Task: estimate the LAK on r²SCAN geometries result for a Zn atom (bonded to 4 O at 1.95 to 1.98 Å) in a-In-Zn-O (cation ratio In:Zn = 1:5) (defect-free, quenched sample 6) (remark: such values missed their lab check; a learned potential made the glass).
Answer: ⁶⁷Zn quadrupole coupling constant (C_Q) 8.3 MHz

Q: What does r²SCAN with semicore states give for a Zn atom (bonded to 4 O at 1.94 to 2.04 Å) in a-In-Zn-O (cation ratio In:Zn = 1:3) (defect-free, quenched sample 7) (remark: such values missed their lab check; a learned potential made the glass)?
A: The ⁶⁷Zn quadrupole coupling constant (C_Q) is 18.2 MHz.

Task: estimate the LAK on r²SCAN geometries result for a Zn atom (bonded to 4 O; 2.50 Å from the defect) at an O vacancy (charge +2; the missing O was bonded to 2 In and 2 Zn; nearest metals In at 2.4 Å, In at 2.4 Å, Zn at 2.5 Å, Zn at 2.5 Å and Zn at 2.8 Å) in amorphous In-Zn oxide (In:Zn = 1:2) (remark: such values missed their lab check; a learned potential made the glass; includes a lasting rearrangement of the glass).
Answer: ⁶⁷Zn quadrupole coupling constant (C_Q) -34.2 MHz

Q: What does HSE06 on r²SCAN geometries give for a Zn atom (bonded to 4 O; 3.16 Å from the defect) at interstitial H (charge +1; as a hydroxyl; nearest metals Zn at 2.4 Å, Zn at 2.4 Å, Zn at 2.5 Å, Zn at 2.7 Å and In at 2.7 Å) in amorphous In-Ga-Zn-O (In:Ga:Zn = 1:1:4) (remark: such values missed their lab check; a learned potential made the glass)?
A: The ⁶⁷Zn quadrupole coupling constant (C_Q) is -26.5 MHz.

Task: estimate the LAK on r²SCAN geometries result for a Zn atom (bonded to 4 O; 3.46 Å from the defect) at an O vacancy (charge +2; the missing O was bonded to 1 Ga and 2 Zn; nearest metals Zn at 1.8 Å, Ga at 1.9 Å, Zn at 2.2 Å, Ga at 3.1 Å and Zn at 3.4 Å) in a-Ga-Zn-O (cation ratio Ga:Zn = 1:2) (remark: such values missed their lab check; a learned potential made the glass; includes a lasting rearrangement of the glass; the sign means little, as η is near 1).
Answer: ⁶⁷Zn quadrupole coupling constant (C_Q) -13.8 MHz

Q: What does LAK on r²SCAN geometries give for a Zn atom (bonded to 4 O; to 3 O without the defect; 2.73 Å from the defect) at interstitial H (charge -1; as a hydroxyl; nearest metals Ga at 2.3 Å, Zn at 2.3 Å, Zn at 2.6 Å, Zn at 2.7 Å and Zn at 2.8 Å) in amorphous In-Ga-Zn oxide (In:Ga:Zn = 1:3:6) (remark: such values missed their lab check; a learned potential made the glass; metals trap two of the electrons, and in HSE06 such forms are almost never as stable as charge +1)?
A: The ⁶⁷Zn quadrupole coupling constant (C_Q) is -30.9 MHz.

Q: What does r2SCAN give for a Zn atom (bonded to 2 O; to 3 O without the defect; 1.39 Å from the defect) at an O vacancy with one H 3.2 Å away (charge -1; as H on metal; the missing O was bonded to 3 In and 1 Ga; the metals nearest to the vacant site are Zn at 1.4 Å, In at 1.8 Å, In at 2.3 Å, Ga at 3.0 Å and Ga at 3.5 Å) in amorphous InGaZnO4 with a low mass density of 5.53 g cm⁻³ (remark: such values missed their lab check; a learned potential made the glass; metals trap two of the electrons, and in HSE06 such forms are almost never as stable as charge +1; includes a lasting rearrangement of the glass)?
A: The ⁶⁷Zn quadrupole coupling constant (C_Q) is 30.3 MHz and the electric field gradient asymmetry parameter is 0.50.

Task: estimate the r2SCAN result for a Zn atom (bonded to 4 O; 3.70 Å from the defect) at an O vacancy (charge 0; the missing O was bonded to 2 Ga and 1 Zn; nearest metals Zn at 1.5 Å, Ga at 1.6 Å, Ga at 2.5 Å, Zn at 3.0 Å and Ga at 3.3 Å) in a-Ga-Zn-O (cation ratio Ga:Zn = 1:1) (remark: such values missed their lab check; a learned potential made the glass).
Answer: ⁶⁷Zn quadrupole coupling constant (C_Q) 19.3 MHz and electric field gradient asymmetry parameter 0.44

Task: estimate the HSE06 on r²SCAN geometries result for a Zn atom (bonded to 4 O; 2.44 Å from the defect) at interstitial H (charge +1; as a hydroxyl; nearest metals Ga at 2.4 Å, Zn at 2.4 Å, Zn at 2.5 Å, Ga at 2.6 Å and Zn at 2.7 Å) in a-Ga-Zn-O (cation ratio Ga:Zn = 1:5) (remark: such values missed their lab check; a learned potential made the glass).
Answer: ⁶⁷Zn quadrupole coupling constant (C_Q) -29.3 MHz

Q: What does LAK on r²SCAN geometries give for a Zn atom (bonded to 4 O; 3.74 Å from the defect) at an O vacancy (charge 0; the missing O was bonded to 2 Ga and 2 Zn; nearest metals Zn at 1.6 Å, Zn at 1.6 Å, Ga at 1.9 Å, Ga at 2.5 Å and Ga at 3.5 Å) in a-Ga-Zn-O (cation ratio Ga:Zn = 2:1) (remark: such values missed their lab check; a learned potential made the glass)?
A: The ⁶⁷Zn quadrupole coupling constant (C_Q) is 13.7 MHz.

Q: What does LAK on r²SCAN geometries give for a Zn atom (bonded to 5 O; 3.43 Å from the defect) at an O vacancy (charge +2; the missing O was bonded to 3 In; nearest metals In at 1.9 Å, In at 2.2 Å, In at 2.5 Å, In at 3.0 Å and In at 3.2 Å) in a-In-Zn-O (cation ratio In:Zn = 2:1) (remark: such values missed their lab check; a learned potential made the glass)?
A: The ⁶⁷Zn quadrupole coupling constant (C_Q) is 27.0 MHz.

Q: What does r²SCAN with semicore states give for a Zn atom (bonded to 4 O at 1.87 to 2.06 Å) in amorphous In-Ga-Zn-O (In:Ga:Zn = 1:2:1) (defect-free, quenched sample 7) (remark: such values missed their lab check; a learned potential made the glass)?
A: The ⁶⁷Zn quadrupole coupling constant (C_Q) is -21.1 MHz.

Q: What does r2SCAN give for a Zn atom (bonded to 4 O; 2.98 Å from the defect) at an O vacancy with one H 3.6 Å away (charge -1; as H on metal; the missing O was bonded to 2 In and 1 Zn; the metals nearest to the vacant site are In at 1.6 Å, In at 2.1 Å, In at 2.2 Å, Zn at 2.6 Å and Zn at 3.1 Å) in amorphous In-Ga-Zn-O (In:Ga:Zn = 3:1:1) (remark: such values missed their lab check; a learned potential made the glass; it may ionize in a larger cell; metals trap two of the electrons, and in HSE06 such forms are almost never as stable as charge +1)?
A: The ⁶⁷Zn quadrupole coupling constant (C_Q) is 20.8 MHz and the electric field gradient asymmetry parameter is 0.89.

Q: What does HSE06 on r²SCAN geometries give for a Zn atom (bonded to 4 O; 3.55 Å from the defect) at an O vacancy (charge 0; the missing O was bonded to 2 In, 1 Ga and 1 Zn; nearest metals Zn at 1.7 Å, Ga at 2.0 Å, In at 2.4 Å, In at 2.6 Å and Ga at 3.2 Å) in amorphous In-Ga-Zn-O (In:Ga:Zn = 4:1:1) (remark: such values missed their lab check; a learned potential made the glass)?
A: The ⁶⁷Zn quadrupole coupling constant (C_Q) is -17.8 MHz.

Q: What does HSE06 on r²SCAN geometries give for a Zn atom (bonded to 4 O; 3.47 Å from the defect) at interstitial H (charge +1; as a hydroxyl; nearest metals Ga at 2.5 Å, In at 2.6 Å, In at 2.7 Å, Ga at 2.9 Å and Zn at 3.0 Å) in amorphous In-Ga-Zn-O (In:Ga:Zn = 1:1:2) (remark: such values missed their lab check; a learned potential made the glass)?
A: The ⁶⁷Zn quadrupole coupling constant (C_Q) is -19.8 MHz.

Q: What does r2SCAN give for a Zn atom (bonded to 5 O; 3.48 Å from the defect) at an O vacancy (charge 0; the missing O was bonded to 1 In, 1 Ga and 1 Zn; nearest metals Ga at 1.7 Å, Zn at 1.9 Å, In at 2.4 Å, Zn at 3.0 Å and Zn at 3.5 Å) in amorphous In-Ga-Zn-O (In:Ga:Zn = 4:2:3) (remark: such values missed their lab check; a learned potential made the glass; the sign means little, as η is near 1)?
A: The ⁶⁷Zn quadrupole coupling constant (C_Q) is -7.0 MHz and the electric field gradient asymmetry parameter is 0.97.

Q: What does r2SCAN give for a Zn atom (bonded to 4 O; to 6 O without the defect; 2.51 Å from the defect) at an O vacancy (charge +2; the missing O was bonded to 2 Ga and 2 Zn; nearest metals Ga at 2.2 Å, Ga at 2.4 Å, Zn at 2.5 Å, Zn at 2.8 Å and Ga at 3.4 Å) in a-Ga-Zn-O (cation ratio Ga:Zn = 5:1) (remark: such values missed their lab check; a learned potential made the glass)?
A: The ⁶⁷Zn quadrupole coupling constant (C_Q) is -29.2 MHz and the electric field gradient asymmetry parameter is 0.30.

Task: estimate the HSE06 on r²SCAN geometries result for a Zn atom (bonded to 5 O; 3.95 Å from the defect) at interstitial H (charge -1; as a hydroxyl; nearest metals Zn at 2.5 Å, Zn at 2.7 Å, In at 2.8 Å, In at 2.8 Å and In at 2.9 Å) in a-In-Zn-O (cation ratio In:Zn = 5:1) (remark: such values missed their lab check; a learned potential made the glass; it may ionize in a larger cell; metals trap two of the electrons, and in HSE06 such forms are almost never as stable as charge +1).
Answer: ⁶⁷Zn quadrupole coupling constant (C_Q) 11.4 MHz

Task: estimate the HSE06 on r²SCAN geometries result for a Zn atom (bonded to 5 O; 2.54 Å from the defect) at an O vacancy (charge 0; the missing O was bonded to 3 Ga and 1 Zn; nearest metals Ga at 1.4 Å, Ga at 1.8 Å, Ga at 2.4 Å, Zn at 2.5 Å and Ga at 3.7 Å) in amorphous In-Ga-Zn oxide (In:Ga:Zn = 1:4:1) (remark: such values missed their lab check; a learned potential made the glass).
Answer: ⁶⁷Zn quadrupole coupling constant (C_Q) -32.4 MHz

Q: What does LAK on r²SCAN geometries give for a Zn atom (bonded to 3 O; to 4 O without the defect; 1.85 Å from the defect) at an O vacancy with one H 2.7 Å away (charge -1; as H on metal; the missing O was bonded to 2 In and 2 Zn; the metals nearest to the vacant site are In at 1.7 Å, Zn at 1.9 Å, In at 2.0 Å, Zn at 2.7 Å and Ga at 3.6 Å) in amorphous In-Ga-Zn-O (In:Ga:Zn = 5:1:6) (remark: such values missed their lab check; a learned potential made the glass; it may ionize in a larger cell; metals trap two of the electrons, and in HSE06 such forms are almost never as stable as charge +1)?
A: The ⁶⁷Zn quadrupole coupling constant (C_Q) is -19.8 MHz.

Q: What does r2SCAN give for a Zn atom (bonded to 4 O; 2.57 Å from the defect) at interstitial H (charge -1; as a hydroxyl; nearest metals Ga at 2.3 Å, Ga at 2.6 Å, Zn at 2.6 Å, Ga at 2.7 Å and In at 2.9 Å) in amorphous In-Ga-Zn-O (In:Ga:Zn = 3:2:1) (remark: such values missed their lab check; a learned potential made the glass; it may ionize in a larger cell; metals trap two of the electrons, and in HSE06 such forms are almost never as stable as charge +1)?
A: The ⁶⁷Zn quadrupole coupling constant (C_Q) is 22.1 MHz and the electric field gradient asymmetry parameter is 0.31.

Q: What does LAK on r²SCAN geometries give for a Zn atom (bonded to 4 O; 3.33 Å from the defect) at an O vacancy (charge 0; the missing O was bonded to 1 In and 2 Zn; nearest metals Zn at 1.2 Å, In at 1.8 Å, Zn at 2.5 Å, Zn at 3.3 Å and Zn at 3.3 Å) in amorphous In-Ga-Zn-O (In:Ga:Zn = 2:1:3) (remark: such values missed their lab check; a learned potential made the glass)?
A: The ⁶⁷Zn quadrupole coupling constant (C_Q) is -28.2 MHz.

Task: estimate the r2SCAN result for a Zn atom (bonded to 4 O; 3.41 Å from the defect) at interstitial H (charge +1; as a hydroxyl; nearest metals Ga at 2.5 Å, Ga at 2.5 Å, Ga at 3.3 Å, Zn at 3.4 Å and Ga at 3.5 Å) in amorphous In-Ga-Zn-O (In:Ga:Zn = 1:3:2) (remark: such values missed their lab check; a learned potential made the glass).
Answer: ⁶⁷Zn quadrupole coupling constant (C_Q) 25.3 MHz and electric field gradient asymmetry parameter 0.36

Task: estimate the r2SCAN result for a Zn atom (bonded to 4 O; 2.87 Å from the defect) at an O vacancy (charge 0; the missing O was bonded to 2 In and 1 Ga; nearest metals Ga at 1.5 Å, In at 2.4 Å, In at 2.5 Å, Zn at 2.9 Å and Ga at 2.9 Å) in amorphous In-Ga-Zn-O (In:Ga:Zn = 2:3:1) (remark: such values missed their lab check; a learned potential made the glass).
Answer: ⁶⁷Zn quadrupole coupling constant (C_Q) 17.1 MHz and electric field gradient asymmetry parameter 0.43